HSE06 gives a C substitutional on La in hexagonal La2O3 in P-3m1, No. 164 (total magnetization (μB): 1 for q = -4, 0 for q = -5) (remark: the same atoms are lower as another defect; an unsure charge correction; the host also self-traps holes; such energies were too low in their lab check) a vertical optical emission energy, defect to valence band, charge -5 before capture of 3.32 eV. rev-vdW-DF2 predicts that the band of the skeletal bend at CH bonded to Al and two C (mixed with the skeletal bend at CH bonded to two C; one mode per cell) at the reacting site after the step RuCp2 → Ru(C5H5)* + C5H5* on bare Al(111) (1.1 nm² cell) (remark: not checked against measurements; the product may have lower forms) has an infrared intensity I_⊥ (per cell, field perpendicular to the surface plane) of 1.4 km/mol. optB86b-vdW on r²SCAN geometries gives Mn migration by the interstitial mechanism in TiSi in Pnma (axes b < c < a) (remark: not checked against measurements) a migration barrier E_m (∥ [010]) of 1.24 eV, a migration barrier in all three dimensions of 1.93 eV and a dissolution energy of Mn at the rate-limiting saddle point (reference: bulk manganese) of 3.90 eV. r²SCAN with HSE06 band edges + a polaron self-interaction correction gives Ba on Al's site in Al7BN8 in Cm (an ordered alloy, on the 4b site with 4 N neighbours at a mean 1.90 Å) (remark: a lower state may be missing; this method missed its lab check on levels) a zero-phonon line for electron capture in charge state 0 of 3.28 eV, a reorganisation energy λ for electron capture by a centre of charge 0 of 0.72 eV, a ⟨ħω⟩ (e⁻ capture, initial q = 0) of 77 meV, a Huang–Rhys factor (lower bound) for electron capture in the 0 charge state of 9.3, a classical nonradiative multiphonon (NMP) barrier for electron capture in charge state 0 of 2.30 eV and an emission linewidth at 300 K for electron capture by the 0 charge state of 0.58 eV. r²SCAN gives an O atom (bonded to 3 In; 3.14 Å from the defect) at an O vacancy with one H 3.7 Å away (charge -1; as H on metal; the missing O was bonded to 1 In, 1 Ga and 2 Zn; the metals nearest to the vacant site are Zn at 1.6 Å, In at 2.0 Å, In at 2.2 Å, Zn at 2.3 Å and Ga at 3.0 Å) in amorphous oxide with a metal composition of In:Ga:Zn = 4:2:3 (remark: such values missed their lab check; a learned potential made the glass; it may ionize in a larger cell; metals trap two of the electrons, and in HSE06 such forms are almost never as stable as charge +1) a C_Q (e²qQ/h) of ¹⁷O of 5.81 MHz and an EFG asymmetry parameter η of 0.21. ωB97X-D3(BJ) predicts that the gas-phase conversion of Hf(N(CH3)2)4 to Hf(N(CH3)2)3(SiH3) by Si2H6 with elimination of SiH3N(CH3)2 has a Δ_rS(298 K, 1 bar) of 9.9 J/(mol K) and a ΣZPE(products) − ΣZPE(reactants) of 6.1 kJ/mol. harmonic transition-state theory on optB88-vdW//rev-vdW-DF2 predicts that the reaction Al(EtCp)I2* → Al(EtCp)I* + I* on Al/Co-terminated CoAl(110) (remark: the same calculation in rev-vdW-DF2 missed its lab check on barriers; an adsorbate's ring lies on the surface, and has nearly left its metal; the barrier may be far too high, as the path may not begin at the reactant's lowest pose) has a log10 of the backward rate constant in site⁻¹ s⁻¹ at 300 °C and unit coverages of 5.7. PBEsol ΔSCF on r²SCAN+rVV10 geometries gives a Ru atom (in O3Ru; bonded to 3 O, and to Si and 2 Co of the surface) of reacted RuO4 (split into O3Ru (on Co and Si) and O (on Co and Si)) on pristine CoSi2(111) terminated by a complete Si–Co–Si triple layer (coverage = 0.91/nm2) (remark: not checked against measurements; other products may be lower; less sure for a transition metal in a compound) a shift in Ru 3d5/2 core ionisation energy (binding energy plus adsorbate-free surface work function) relative to ruthenium attached to 4 O in RuO4 gas of -9.73 eV. ωB97M-V/SMD//B3LYP-D4 predicts that Ge–Ge oxidation by H2O2(aq) in the GeH2(GeH3)-GeH3 cluster model of Ge (c(etchant) = 1 mol dm⁻³, one-step oxidation, no extra explicit water molecules) (remark: this method missed its lab check; a closed shell was kept, though an open one is lower; B3LYP-D4 and ωB97M-V disagree, so the saddle may be misplaced; probably too high, as this functional overestimates saddles with a long O-O bond; ωB97M-V's barriers for Ge and SiGe are far above those from measured etch rates) has a contribution of the gas-phase electronic energy to Δ‡G at T = 25 °C of 155.0 kJ/mol, an implicit solvation term in ΔG‡ (25 °C) of -1.3 kJ/mol, a zero-point energy contribution to the Gibbs free energy of activation at 25 °C of -2.7 kJ/mol, a thermal enthalpy contribution to the Gibbs free energy of activation at 25 °C of 2.5 kJ/mol and a −TΔS‡ at 25 °C of 35.1 kJ/mol. RPBE on r²SCAN geometries gives Ti diffusion via vacancies in Ag in Fm-3m, No. 225 (Ag-site substitutional–vacancy pair, vacancy also on the Ag site) (remark: the same calculation in r2SCAN missed its lab check on differences between solutes) a diffusion activation energy at the equilibrium vacancy concentration of 1.40 eV and an E_a for diffusion at constant c_v of 0.77 eV. HSE06 predicts that S on a lattice site next to Pt on a lattice site in diamond cubic Si (most stable configuration of each charge state) has a P_min (q = +2, E_F at VBM), lowest principal value of the elastic dipole tensor P_ij (P > 0 for expansion) of -8.4 eV, an elastic dipole P_mid (intermediate eigenvalue, positive for outward expansion of the crystal), charge +2, E_F = VBM of -8.4 eV and a P_1 in the +2 charge state for E_F = E_v (elastic dipole principal values ordered P_1 ≥ P_2 ≥ P_3, positive for dilatation of the crystal) of 9.9 eV. transition-state theory on RPBE//r²SCAN+rVV10 predicts that the etch step CF3I(g) → CF3 (on 1 O and 2 Sr) + I (on 2 Sr), with the surface's Ti-O, Sr-O and Sr-O parted (CF3I breaking its C-I bond) on bare tetragonal SrTiO3(001), SrO-ended (1.21 nm² cell) (remark: not checked against measurements) has a log10 of the reaction rate per free site (s⁻¹) from the gas at 1 Torr and 250 °C of -12.3, a log10 of the reaction rate per free site (s⁻¹) from the gas at 1 Torr and 600 °C of -6.5, a log10 of the rate constant (s⁻¹) from the adsorbed state at 25 °C of -19.5, a log10 of the rate constant (s⁻¹) from the adsorbed state at 250 °C of -5.6 and a log10 of the rate constant (s⁻¹) from the adsorbed state at 600 °C of 1.8. ωB97M-V/SMD//B3LYP-D4 predicts that the aqueous-phase germanium–silicon bond oxidation of GeH(SiH3)(OH)-SiH3 (a model cluster for SiGe) with H2O2 as the oxidant and F⁻ present (microsolvated by 3 additional waters, 1 M etchant with its components preassociated, oxidation via a stepwise route) (remark: this method missed its lab check; ωB97M-V's barriers for Ge and SiGe are far above those from measured etch rates) has a free energy of activation ΔG_act (25 °C, max. rise from reactants or any prior minimum) of 90.1 kJ/mol and a lg(k/s⁻¹) per bond from Eyring theory at 25 °C and c(preassociated etchant) = 1 mol/L of -3.0. HSE06 gives a Co substitutional on Ga in β-Ga2O3 in C2/m, No. 12 (Wyckoff letter i, multiplicity 4, bonded to 6 O, mean bond length 2.00 Å) (remark: this method missed its lab check on levels) an emission linewidth at 300 K for electron capture by the +1 charge state of 0.59 eV. ωB97M-V//ωB97X-D3(BJ) gives gaseous TiCl3(hfac) (name: trichloro(hexafluoroacetylacetonato)titanium) (remark: not checked against measurements) an ionization energy without geometry relaxation of 10.65 eV, an adiabatic IP of 10.01 eV and an E(neutral) − E(anion) with both at the neutral equilibrium geometry of 2.65 eV. RPBE predicts that Bi at the [-111] Σ13 (431) symmetric tilt grain boundary in fcc Cu (A = 0.98 nm² per solute) (remark: only its sign in r2SCAN was checked against measurements) has a Rice-Wang ΔW_sep per solute, most favorable free-surface site on either side of the fracture (< 0 embrittling) of -1.37 eV. r²SCAN gives a Zn atom (neighbours O at 1.92, 1.93 and 1.94 Å; H at 1.76 Å; nearest metal Zn at 3.12 Å; 1.76 Å from the defect) at an O vacancy holding two H (charge +2; as one H on metal and a hydroxyl; the missing O was bonded to 2 In, 1 Ga and 1 Zn; nearest metals Zn at 2.0 Å, In at 2.2 Å, In at 2.3 Å, Ga at 2.5 Å and In at 3.4 Å) in amorphous oxide with a metal composition of In:Ga:Zn = 1:2:1 (remark: such values missed their lab check; a learned potential made the glass) a ⁶⁷Zn quadrupolar coupling constant C_Q of 18.5 MHz and an EFG asymmetry parameter η of 0.49. TASK gives a regular Si-Si bond with added 2 H near the interface of SiO2 on relaxed Si0.5Ge0.5(001) (0.7 Å into the Si0.5Ge0.5 from interface 2) (remark: one site in one model; one charge is only metastable; the passivant doesn't stay bonded at the defect; the same calculation in HSE06 missed its lab check) a +2/+1 trap level above the Si0.5Ge0.5 valence band edge of -0.65 eV and a +2/0 trap level above the Si0.5Ge0.5 valence band edge of -1.90 eV. harmonic transition-state theory on optB88-vdW//rev-vdW-DF2 gives H–I bond scission in HI* to give H* and I* on Si-terminated tetragonal WSi2(112) in the presence of 4.8 preadsorbed Cl per nm² (surface cell area 1.24 nm²) (remark: the same calculation in rev-vdW-DF2 missed its lab check on clean surfaces' barriers; any barrier to entering the layer is left out) a log10 of the probability of reaction per impinging gas molecule at 300 °C, provided the layer does not block it of -3.5. harmonic transition-state theory on rev-vdW-DF2 gives the reaction IrCp(CO)2* → Ir(cyclo[CCHCHCHCH])(CO)2* + H* on Ir(111) precovered with 1.2 (Cp) per nm² (1.61 nm² cell) (remark: this method missed its lab check on clean surfaces' barriers; an adsorbate's ring lies on the surface, and has nearly left its metal; may be too fast, as any rise to the separated fragments isn't counted) a log10 of the forward rate coefficient in s⁻¹ at 200 °C of 6.5, a log10 of the forward rate coefficient in s⁻¹ at 300 °C of 7.7 and a log10 of the forward rate coefficient in s⁻¹ at 400 °C of 8.6. r²SCAN+rVV10 gives the reaction Hf-O + NH3 → Hf-NH2 + H-O of one molecule with one Hf-O bond in amorphous HfAl2O5 (at one 1.95 Å bond picked for a low transition state, with the attacked Hf bonded to 6 O, and the leaving O to 1 Al and 1 Hf at an angle of 161° to the bond, at the transition state) (remark: a learned potential made the glass; other bonds change too; the attacked bond doesn't fully break) an imaginary frequency ω_i of the unstable mode in an otherwise rigid glass of 333 cm⁻¹, a distance of the departing oxygen atom from the attacked hafnium atom of 2.14 Å, a Hf–N_mol distance at the attacked Hf of 2.52 Å, a separation of the migrating hydrogen from the molecule-derived nitrogen of 1.18 Å and a distance between the leaving-group oxygen and the transferring hydrogen of 1.32 Å. r²SCAN predicts that P on Si's site with added H near the interface of HfO2/SiO2 on Si(001) (interface 1 (SiO2 on the upper Si(001) face), 7.2 Å into the Si) (remark: one site in one model; the passivant doesn't stay bonded at the defect; the same calculation in HSE06 missed its lab check) has an ε(+2/0) − E_VBM, Si of 0.11 eV. r²SCAN+rVV10 predicts that an Al atom (bonded to 3 C, and to O of the surface) of intact adsorbed AlMe3 on OH-covered 4H-SiC (0001) face (one OH per topmost silicon atom) (coverage = 1.02/nm2) (remark: an idealized termination) has a length of the shortest aluminum–carbon bond of 1.97 Å, a max. Al-C bond distance of 1.98 Å, a bond length between adsorbate Al and surface O of 2.06 Å and a height h above the top non-H atom of the adsorbate-free slab of 2.1 Å. ωB97X-D3(BJ) predicts that the transition state of the gas-phase ligand exchange MoO2F2 + SiH2I2 → MoO2FI + SiH2FI (singlet path) has an interatomic distance R(Si-F) of the incipient bond of 1.78 Å and a Mayer bond order of the forming Si-F bond of 0.63.